DFT results

Formula; Symmetry; System; Method; Remark; Result
Hf2N2O; I4/mmm; P substituting for O, 1 in 5; TM; -; "net spin magnetisation per cell 1 Bohr magnetons; maximum site-projected spin moment 0.320 Bohr magnetons"
PdBa2Ge; R3m, No. 160; (11-20) surface, 6.7 Å thick film; WC; doubtful: it includes the strain energy of another functional's geometry; surface energy γ 0.71 J m-2
In2AgAu2; Pmmn, No. 59; (100) surface, 9.2 Å thick film; HSE06; -; workfunction 4.50 eV
CuScBaSe3; P21/m, No. 11; -; HSEsol; -; computed band gap 1.27 eV